Simulation summary

Q: What does r²SCAN+rVV10 give for the (310) surface plane of As3 Sb1 Sn2 Zn2 (C2)?
A: The surface energy is 0.8 J/m2.

Q: What does Boltzmann equation in r²SCAN+rVV10 give for wurtzite MgTe?
A: The share of the lattice thermal conductivity that is tunnelling between modes at 300 K by the Boltzmann equation in r2SCAN is 0.24 %, the ratio of the lattice thermal conductivity in r2SCAN with dispersion forces at 300 K in the best direction to that in the worst is 1.2, the lattice thermal conductivity in r2SCAN with dispersion forces at 300 K in the worst direction is 12.61 W/(m K), the mean width of the phonons, as a share of their frequency, in r2SCAN with dispersion forces at 300 K is 0.9 % and the mean lattice thermal conductivity at 300 K by the Boltzmann equation in r2SCAN is 13.44 W/(m K).

Q: What does DFT (r2SCAN) give for Ba1 Pd2 Sn1 (Pnma)?
A: The ratio of the second-greatest to the greatest of the three principal plasma energies is 0.89, the share of sunlight that a flat surface absorbs is 50 %, the transmittance of daylight through a film 200 nm thick is 0.00 %, the plasmonic quality −ε1/ε2 at 555 nm is 0.07, the reflectance at 555 nm is 51 % and the contrast of the reflectance between polarisations at 555 nm is 10 points.

Task: estimate the r²SCAN+rVV10 result for Al2 Ca1 Se4 (Cccm).
Answer: density 3.90 g/cm³, energy above competing phases 6 meV/atom and cohesive energy 4.32 eV/atom

Q: What does DFT (r2SCAN) give for the (010) surface plane of S1 Sc5 Se5 (C2/m)?
A: The surface energy is 0.5 J/m2.

Task: estimate the r²SCAN+rVV10 result for Li1 Rh1 Te2 (P-3m1).
Answer: bulk modulus 52 GPa

Q: What does r²SCAN+U give for Cl6 Cr1 F1 Li4 (R3m) (temperature: 300)?
A: The share of the heat-carrying phonons' scattering that is by four-phonon collisions at 300 K by the Boltzmann equation in r2SCAN+U is 12.5 % and the free path beyond which half of the heat is carried at 300 K by the Boltzmann equation in r2SCAN+U is 32.0 nm.

Task: estimate the DFT (r2SCAN) result for Ba3 O8 Ta2 (I4_1/a).
Answer: shear modulus 38 GPa and Young's modulus 101 GPa

Task: estimate the DFT (r2SCAN) result for calcite-type GaBO3.
Answer: lattice thermal conductivity in its best direction at 300 K by the Boltzmann equation in r2SCAN 17.48 W/(m K)

Q: What does derived from displacements and Berry phases for the dielectric response (r²SCAN+rVV10) give for Co1 O3 Ra2 (Immm)?
A: The lowest polar vibration is 82 cm⁻¹.

Q: What does hybrid DFT (HSE06) give for Ca6 Ge1 O8 (Fm-3m)?
A: The calculated least direct gap is 4.38 eV.

Task: estimate the DFT (r2SCAN) result for Dy5 Ru2 Te2 (Cmce).
Answer: bulk modulus 68 GPa

Q: What does r²SCAN+rVV10 give for Li1 O6 Ta1 Te1 (R3)?
A: The formation energy is -2.1 eV/atom.

Task: estimate the DFT (r2SCAN) result for the (201) surface plane of L10 FePt (P4/mmm).
Answer: work function 4.5 eV

Q: What does r²SCAN+U give for LTT La2NiO4?
A: The calculated least direct gap is 2.98 eV and the calculated band gap with spin-orbit coupling is 2.53 eV.
Experimentally, La2NiO4 (phase not stated) has an optical gap of 4.0 eV.

Q: What does DFT (r2SCAN) give for Ni5 Sb1 Te2 (I4/mmm)?
A: The resistivity at 300 K of a square wire 8 nm wide in r2SCAN is 26.7 μΩ cm.

Task: estimate the DFT (PBEsol) result for S2 Sc4 Zn1 (Cmcm).
Answer: formation energy -1.3 eV/atom

Q: What does r²SCAN, quasi-harmonic to first order give for olivine-type LiScSiO4?
A: The mean linear thermal expansion at 300 K by r2SCAN is 11.0 10⁻⁶/K, the mean linear thermal expansion from 300 to 1000 K by r2SCAN is 12.9 10⁻⁶/K, the mean Grüneisen parameter at 300 K by r2SCAN is 1.354 and the thermal pressure coefficient at 300 K by r2SCAN is 3.60 MPa/K.

Q: What does Meep, on r²SCAN with the gap of HSE06 give for Na2Er2B2TeO10 (P21/c)?
A: The wire-grid extinction ratio at 193 nm is 7.0 dB and the wire-grid transmittance at 193 nm is 63 %.

Q: What does r²SCAN+rVV10 give for Na3AgO2 (Ibam)?
A: The density is 4.06 g/cm³, the energy above competing phases is -36 meV/atom and the cohesive energy is 3.22 eV/atom.

Task: estimate the HSE06 fit to orders result for Mn1 Ni1 O6 Sb2 (C2/c) (transition: Curie).
Answer: mean-field Curie temperature by the fit to orders in HSE06 145 K and Curie-Weiss temperature by the fit to orders in HSE06 135 K

Task: estimate the DFT (r2SCAN) result for Bi1 Co2 O6 (P-31m) (remark: the magnetic order is undecided).
Answer: largest atomic moment 0.43 μB, magnetisation 0.17 T, size of the spin polarisation at Fermi level 72 % and lead of parallel spins over the best other order 4 meV per magnetic atom

Q: What does MPB, on r²SCAN with the gap of HSE06 give for ordered Mg0.5Hg0.5O (R-3m)?
A: The shortest wavelength at which a waveguide's dispersion is anomalous is 692 nm.

Q: What does Eliashberg theory (on r²SCAN's linear response, with PBEsol's spin-orbit correction) give for La5Bi4Se (Immm)?
A: The Sommerfeld coefficient γ in r2SCAN, with any correction for spin-orbit coupling is 10.31 mJ/(mol K²), the superconducting temperature by anisotropic Eliashberg theory in r2SCAN, with any correction for spin-orbit coupling is 0.0 K, the electron-phonon coupling λ is 0.23, the superconducting temperature by isotropic Eliashberg theory is 0.0 K, the product of λ and the phonons' mean square energy in r2SCAN, with any correction for spin-orbit coupling is 33 meV² and the logarithmic mean energy of the phonons that couple in r2SCAN, with any correction for spin-orbit coupling is 11.0 meV.